Calculated properties

* gaseous Cu(dmap)I, dmap: 1-dimethylamino-2-propoxide: ωB97M-V//ωB97X-D3(BJ) ground-state multiplicity 2
* gaseous PdCp2⁻, rearranged, anion of: bis(cyclopentadienyl)palladium: ωB97M-V//ωB97X-D3(BJ) ground-state multiplicity 2
* gaseous V(SiH3)Cl3: ωB97M-V//ωB97X-D3(BJ) ground-state multiplicity 2
* gaseous RuH(PF3)4: ωB97M-V//ωB97X-D3(BJ) ground-state multiplicity 2